tetragonal ordered Sn0.5Ge0.5O2 in I-4 by a calculation of effective masses (r²SCAN on HSE06's structure, without spin-orbit coupling) → mean hole mass 10.19 mₑ, density-of-states mass of the electrons 0.51 mₑ, electron mass in the lightest direction 0.48 mₑ, electron mass in the heaviest direction 0.54 mₑ, electrons' distance to the next band at their edge 5.00 eV, density-of-states mass of the holes 16.45 mₑ
tetragonal PbMgY in P4/nmm by r2SCAN → net moment 0.28 μB per atom
orthorhombic CsCaN3Cl2 in Pnma by r2SCAN → highest vibration at Γ, without the longitudinal shift 2202 cm⁻¹, strongest Raman line between 120 and 400 cm⁻¹ 252 cm⁻¹, scattering efficiency of the strongest Raman line between 120 and 400 cm⁻¹ 72.9 10⁻⁹ per cm and steradian, scattering efficiency of all the Raman lines between 120 and 400 cm⁻¹, longitudinal ones aside 149.9 10⁻⁹ per cm and steradian, share of the strongest Raman line between 120 and 400 cm⁻¹ in the spectrum's area 20 %
rhombohedral sodium trioxovanadate(V) in R-3 by PBEsol → static permittivity 19.9 [measured: NaVO3 (α, C2/c): static permittivity 17 (single crystal, along Z)]